Calculated properties

Task: estimate the a fit to the RPA's screening (on r²SCAN's bands) result for KCdGeAs₂ (P1̄).
Answer: screening parameter μ 1.17 Å⁻¹

Task: estimate the DFT-r2SCAN result for NpCoPt (Imma).
Answer: volume 17.4 Å³/atom

Q: What does DFT-r2SCAN give for Sc₃MnNi₈ (R3m)?
A: The calculated density is 6.99 g/cm^3, the signed distance to the hull of all other phases (positive above) is 0 meV/atom, the E_coh per atom is 4.81 eV/atom and the DOS at the Fermi level is 0.61 per eV per atom.

Q: What does r²SCAN+U give for vanadium monoxide (Pmmn)?
A: The K0 is 180 GPa.